crystal & space group & case & theory & result \\
\hline
ordered Sn$_{0.5}$Si$_{0.5}$O$_2$ & #3 & +2% biaxial strain parallel to (001) & SevenNet-0 (machine-learned potential) & strain-induced change in total energy 1.645 meV per atom; ⟨σ$_∥$⟩ (tension positive) 0.822 GPa \\
Ba$_4$Hf$_3$ZrS$_{12}$ (barium hafnium zirconium sulfide) & #2 & -3% [001] uniaxial strain & PET-OMat-S+D3(BJ) (machine-learned potential) & strain-induced change in total energy 8.127 meV per atom; σ (uniaxial, tension positive) -3.716 GPa \\
Ge3Br2I4 & P-3m1 & -2% biaxial strain in the (0001) plane & rev-vdW-DF2 & strain-induced change in total energy 4.233 meV per atom; ⟨σ$_∥$⟩ (tension positive) -1.011 GPa \\
CdTiH3F3 & Pmmm & +1.2% uniaxial strain along [010] & SevenNet-0 (machine-learned potential) & strain-induced change in total energy 1.231 meV per atom; σ (uniaxial, tension positive) 1.801 GPa \\